Simulation summary

We ran r2SCAN+U on ordered W0.5Mo0.5O3 in Fm-3m and found that its ΔEf is -2.0 eV/atom.

When Sc2S3 in C2/m is calculated with DFT (r2SCAN), the ΔEf is -2.1 eV/atom. Experimentally, Sc2S3 (Fddd) has a formation enthalpy of -1171.5 kJ/mol, or -2.4284 eV/atom (298 K).